DFT results

At the DFT (r2SCAN) level, Bi2GeO5 [Cm] shows a formation energy of -1.42 eV/atom.
At the DFT (r2SCAN) level, ScIrGa2 [Cmcm] shows a formation energy of -0.79 eV/atom.
At the DFT (r2SCAN) level, ScFeC [Cmmm] shows a formation energy of -0.24 eV/atom.
At the DFT (r2SCAN) level, Ba3Pd2Al9 [Immm] shows a formation energy of -0.42 eV/atom.